According to DFT (LDA), Ca4RuIrRh2N4 (Fmmm) (remark: doubtful: it includes the strain energy of another functional's geometry) has an energy of mixing ΔE_mix (reference states: Ca2IrRhN2 and Ca2RuRhN2, both in space group Pmmm) of -5.840 meV/atom.